{"compound": "Lu3Cu8O16", "space_group": "P-4", "method": "r²SCAN+U", "volumetric mass density [g/cm^3]": 7.31, "formation energy with respect to competing phases [meV atom⁻¹]": 98}
{"compound": "Al₂Te₃", "space_group": "C2/m", "method": "r²SCAN+rVV10", "volumetric mass density [g/cm^3]": 4.36, "E_coh [eV atom⁻¹]": 3.50, "measured": "Al2Te3 (hexagonal): density = 4.5 g/cm³ (298 K); Al2Te3 (phase not stated): cohesive energy = 3.36 eV per atom (heats of formation)"}